Simulation summary

Ga2Se2Te (I4_1md, No. 109) / DFT-r2SCAN / GH: 18.37 GPa / VRH Young's modulus: 44.55 GPa / stiffness matrix element C11: 59.01 GPa / stiffness matrix element C12: 12.42 GPa / stiffness matrix element C13: 11.65 GPa / stiffness matrix element C33: 44.95 GPa